First-principles data

HSE06 on r2SCAN geometries gives a Zn atom (bonded to 4 O; 3.14 Å from the defect) at an O vacancy holding one H (charge +1; as H on metal; the missing O was bonded to 2 In, 1 Ga and 1 Zn; nearest metals Zn at 1.9 Å, In at 2.2 Å, Ga at 2.4 Å, In at 2.6 Å and Zn at 3.1 Å) in amorphous oxide with a metal composition of In:Ga:Zn = 2:1:2 (remark: such values missed their lab check; a learned potential made the glass) a ⁶⁷Zn quadrupolar coupling constant C_Q of 19.0 MHz.

LAK on r2SCAN geometries predicts that a Zn atom (bonded to 4 O at 1.92 to 2.12 Å) in amorphous oxide with a metal composition of In:Ga:Zn = 1:3:6 (defect-free, melt-quenched sample 3) (remark: such values missed their lab check; a learned potential made the glass) has a ⁶⁷Zn quadrupolar coupling constant C_Q of 28.2 MHz.

LAK on r2SCAN geometries gives a Zn atom (bonded to 3 O and 1 H; to 4 O without the defect; 1.81 Å from the defect) at an O vacancy holding two H (charge +2; as one H on metal and a hydroxyl; the missing O was bonded to 1 In, 1 Ga and 1 Zn; nearest metals Ga at 1.6 Å, Zn at 2.0 Å, Zn at 3.0 Å, In at 3.0 Å and In at 3.6 Å) in underdense amorphous InGaZnO4 of density 5.24 g/cm³ (remark: such values missed their lab check; a learned potential made the glass) a ⁶⁷Zn quadrupolar coupling constant C_Q of 29.0 MHz.

HSE06 on r2SCAN geometries predicts that a Zn atom (bonded to 4 O; 3.69 Å from the defect) at interstitial H (charge +1; as a hydroxyl; nearest metals Zn at 2.3 Å, Ga at 2.4 Å, Ga at 2.8 Å, Zn at 3.0 Å and Zn at 3.1 Å) in amorphous Ga-Zn oxide (Ga:Zn = 1:2) (remark: such values missed their lab check; a learned potential made the glass; includes a lasting rearrangement of the glass) has a ⁶⁷Zn quadrupolar coupling constant C_Q of -17.4 MHz.

LAK on r2SCAN geometries gives a Zn atom (with a share of the trapped electrons; neighbours O at 1.95, 1.99 and 2.07 Å; nearest metal In at 2.67 Å; 1.75 Å from the defect) at an O vacancy holding one H (charge -1; as H on metal; the missing O was bonded to 3 Ga; nearest metals In at 1.6 Å, Zn at 1.7 Å, In at 2.6 Å, Ga at 2.7 Å and Zn at 3.9 Å) in amorphous oxide with a metal composition of In:Ga:Zn = 1:2:1 (remark: such values missed their lab check; a learned potential made the glass; metals trap two of the electrons, and in HSE06 such forms are almost never as stable as charge +1) a ⁶⁷Zn quadrupolar coupling constant C_Q of 17.4 MHz and an EFG asymmetry parameter η of 0.24.

r²SCAN predicts that a Zn atom (bonded to 4 O; 3.07 Å from the defect) at an O vacancy (charge 0; the missing O was bonded to 2 In and 2 Zn; nearest metals In at 1.4 Å, Zn at 1.8 Å, Zn at 2.6 Å, In at 2.6 Å and Zn at 3.1 Å) in amorphous In-Ga-Zn oxide (In:Ga:Zn = 5:1:3) (remark: such values missed their lab check; a learned potential made the glass) has a ⁶⁷Zn quadrupolar coupling constant C_Q of 16.7 MHz and an EFG asymmetry parameter η of 0.59.

r²SCAN gives a Zn atom (bonded to 4 O at 1.93 to 2.04 Å) (the lower in coupling of 2 such) in amorphous oxide with a metal composition of In:Ga:Zn = 1:1:2 (defect-free, melt-quenched sample 4) (remark: such values missed their lab check; a learned potential made the glass) a ⁶⁷Zn quadrupolar coupling constant C_Q of -14.9 MHz and an EFG asymmetry parameter η of 0.82.

LAK on r2SCAN geometries gives a Zn atom (bonded to 4 O; to 5 O without the defect; 2.61 Å from the defect) at interstitial H (charge +1; as a hydroxyl; nearest metals Ga at 2.4 Å, Ga at 2.6 Å, Zn at 2.6 Å, Zn at 2.6 Å and Zn at 2.6 Å) in amorphous gallium-zinc oxide (1:1 Ga:Zn) (remark: such values missed their lab check; a learned potential made the glass; includes a lasting rearrangement of the glass) a ⁶⁷Zn quadrupolar coupling constant C_Q of 33.0 MHz.

LAK on r2SCAN geometries gives a Zn atom (bonded to 4 O; 3.81 Å from the defect) at interstitial H (charge -1; as H on metal; nearest metals Zn at 1.7 Å, Zn at 1.8 Å, In at 2.6 Å, In at 2.9 Å and Ga at 3.0 Å) in amorphous oxide with a metal composition of In:Ga:Zn = 5:1:6 (remark: such values missed their lab check; a learned potential made the glass; usually not the lowest form at this charge) a ⁶⁷Zn quadrupolar coupling constant C_Q of -19.6 MHz.

HSE06 on r2SCAN geometries gives a Zn atom (bonded to 4 O; 3.11 Å from the defect) at an O vacancy holding one H (charge -1; as H on metal; the missing O was bonded to 2 Ga and 1 Zn; nearest metals Zn at 1.2 Å, Ga at 1.8 Å, Ga at 2.2 Å, Zn at 3.1 Å and Zn at 3.6 Å) in amorphous oxide with a metal composition of In:Ga:Zn = 1:3:2 (remark: such values missed their lab check; a learned potential made the glass; metals trap two of the electrons, and in HSE06 such forms are almost never as stable as charge +1; includes a lasting rearrangement of the glass) a ⁶⁷Zn quadrupolar coupling constant C_Q of 28.6 MHz.

HSE06 on r2SCAN geometries predicts that a Zn atom (bonded to 4 O at 1.89 to 2.03 Å) in amorphous indium-zinc oxide (1:3 In:Zn) (defect-free, melt-quenched sample 2) (remark: such values missed their lab check; a learned potential made the glass) has a ⁶⁷Zn quadrupolar coupling constant C_Q of 18.4 MHz.

HSE06 on r2SCAN geometries predicts that a Zn atom (bonded to 4 O and 1 H; to 4 O without the defect; 1.72 Å from the defect) at an O vacancy holding two H (charge 0; as two H on metals; the missing O was bonded to 2 In and 2 Zn; nearest metals Zn at 1.9 Å, In at 2.1 Å, In at 2.2 Å, Zn at 3.0 Å and Zn at 3.3 Å) in amorphous indium-zinc oxide (1:2 In:Zn) (remark: such values missed their lab check; a learned potential made the glass) has a ⁶⁷Zn quadrupolar coupling constant C_Q of -17.3 MHz.

r2SCAN with semicore states gives a Zn atom (bonded to 4 O at 1.95 to 2.03 Å) in amorphous gallium-zinc oxide (1:5 Ga:Zn) (defect-free, melt-quenched sample 2) (remark: such values missed their lab check; a learned potential made the glass) a ⁶⁷Zn quadrupolar coupling constant C_Q of -12.2 MHz.

HSE06 on r2SCAN geometries gives a Zn atom (bonded to 4 O; 3.80 Å from the defect) at an O vacancy holding one H (charge +1; as H on metal; the missing O was bonded to 4 Zn; nearest metals Zn at 2.0 Å, Zn at 2.1 Å, Zn at 2.2 Å, Zn at 2.6 Å and Zn at 3.6 Å) in amorphous indium-zinc oxide (1:5 In:Zn) (remark: such values missed their lab check; a learned potential made the glass; includes a lasting rearrangement of the glass) a ⁶⁷Zn quadrupolar coupling constant C_Q of 16.0 MHz.

LAK on r2SCAN geometries predicts that a Zn atom (bonded to 5 O; 3.90 Å from the defect) at interstitial H (charge -1; as H on metal; nearest metals Zn at 1.7 Å, Zn at 1.8 Å, In at 2.4 Å, In at 3.2 Å and Ga at 3.2 Å) in amorphous oxide with a metal composition of In:Ga:Zn = 4:2:3 (remark: such values missed their lab check; a learned potential made the glass; usually not the lowest form at this charge; includes a lasting rearrangement of the glass) has a ⁶⁷Zn quadrupolar coupling constant C_Q of 36.8 MHz.

r²SCAN gives a Zn atom (bonded to 4 O at 1.95 to 2.08 Å) in amorphous oxide with a metal composition of In:Ga:Zn = 2:1:1 (defect-free, melt-quenched sample 6) (remark: such values missed their lab check; a learned potential made the glass) a ⁶⁷Zn quadrupolar coupling constant C_Q of 49.0 MHz and an EFG asymmetry parameter η of 0.06.

r2SCAN with semicore states predicts that a Zn atom (bonded to 5 O at 1.95 to 2.14 Å) in amorphous gallium-zinc oxide (5:1 Ga:Zn) (defect-free, melt-quenched sample 2) (remark: such values missed their lab check; a learned potential made the glass) has a ⁶⁷Zn quadrupolar coupling constant C_Q of 28.7 MHz.

HSE06 on r2SCAN geometries gives a Zn atom (bonded to 4 O; 3.78 Å from the defect) at an O vacancy (charge +2; the missing O was bonded to 1 Ga and 3 Zn; nearest metals Zn at 2.2 Å, Zn at 2.4 Å, Ga at 2.4 Å, Zn at 2.6 Å and Ga at 3.1 Å) in amorphous oxide with a metal composition of In:Ga:Zn = 1:1:4 (remark: such values missed their lab check; a learned potential made the glass) a ⁶⁷Zn quadrupolar coupling constant C_Q of -5.8 MHz.

HSE06 on r2SCAN geometries predicts that a Zn atom (neighbours O at 1.93, 1.95 and 2.04 Å; H at 1.63 Å; nearest metal Zn at 2.88 Å; 1.63 Å from the defect) at an O vacancy holding one H (charge -1; as H on metal; the missing O was bonded to 2 In, 1 Ga and 1 Zn; nearest metals Zn at 1.9 Å, Ga at 2.0 Å, In at 2.1 Å, In at 2.4 Å and Ga at 3.4 Å) in amorphous oxide with a metal composition of In:Ga:Zn = 3:1:2 (remark: such values missed their lab check; a learned potential made the glass; it may ionize in a larger cell; metals trap two of the electrons, and in HSE06 such forms are almost never as stable as charge +1) has a ⁶⁷Zn quadrupolar coupling constant C_Q of 15.4 MHz and an EFG asymmetry parameter η of 0.41.